First-principles data

rhombohedral Cs2Al2SO3 (R-3m) (+0.75% biaxial strain in the (0001) plane) was studied in HSE06@PBE, where its calculated Eg^dir equals 4.655 eV. Within DFT (LDA), a freestanding sheet of GeSb2Se4 (remark: doubtful) is found to have a valence band maximum below the vacuum level of 5.6 eV. Within GFN1-xTB (tight binding), monoclinic Ga2InBAs4 (Pm) (+2.4% biaxial strain in the (001) plane) is found to have a total energy per atom referenced to zero strain of 9.478 meV per atom and a mean in-plane stress σ∥ (positive = tensile) of 2.932 GPa. Within DFT (PBEsol), antiperovskite Ca3NBi (Pm-3m) (remark: without LO-TO splitting) is found to have a highest Γ-point phonon frequency of 305 1/cm.